Computed values

| Formula | Space group | System | Functional | Remark | Result |
|---|---|---|---|---|---|
| V2MnCo | P4/mmm | (110) facet, 6.1 Å slab | r2SCAN | doubtful | average DOS within approximately ±0.2 eV of the Fermi level 0.883 states/eV per atom; spin polarisation of the electronic states near the Fermi level -30.19 %; maximum atom-resolved spin moment 2.515 μ_B |
| NaCl-type yttrium monobismuthide | - | (001) facet, 12.7 Å slab | PBE | - | average DOS within approximately ±0.2 eV of the Fermi level 0.133 states/eV per atom |
| Hf2Zr2CN3 | R3m | (11-20) facet, 4.8 Å slab | r2SCAN | - | average DOS within approximately ±0.2 eV of the Fermi level 0.507 states/eV per atom |
| LaNiSi | I41md | (110) surface, 4.4 Å film | r2SCAN | - | average DOS within approximately ±0.2 eV of the Fermi level 0.794 states/eV per atom |
| theta-TaN | P-6m2 | (11-20) surface, 7.4 Å film | PBE | - | average DOS within approximately ±0.2 eV of the Fermi level 0.551 states/eV per atom |
| tungsten silicide | - | (110) thin film, ~9 Å thick, outermost W replaced by Ta | LDA | - | average DOS within approximately ±0.2 eV of the Fermi level 0.661 states/eV per atom |
| FeNiB2 | Amm2 | (010) facet, 8.7 Å slab | WC | - | average DOS within approximately ±0.2 eV of the Fermi level 0.522 states/eV per atom; spin polarisation of the electronic states near the Fermi level -19.00 %; maximum atom-resolved spin moment 2.129 μ_B |
| ZrTa2C3 | P-3m1 | - | PBEsol | - | average DOS within approximately ±0.2 eV of the Fermi level 0.286 states/eV per atom |
| HfZrCu | I4mm | (100) facet, 4.7 Å slab | PBEsol | - | average DOS within approximately ±0.2 eV of the Fermi level 1.382 states/eV per atom |
| rutile-type rhodium(IV) oxide | - | (001) facet, 7.8 Å slab | PBEsol | - | average DOS within approximately ±0.2 eV of the Fermi level 0.897 states/eV per atom |
| HfCd | - | (110) thin film, film thickness ~9 Å, {100}-oriented with respect to the parent cubic axes, Tl in place of the outermost Cd | LDA | - | average DOS within approximately ±0.2 eV of the Fermi level 0.929 states/eV per atom |
| Hf2TiCN2 | P-3m1 | (10-10) facet, 8.3 Å slab | PBE | - | average DOS within approximately ±0.2 eV of the Fermi level 0.431 states/eV per atom |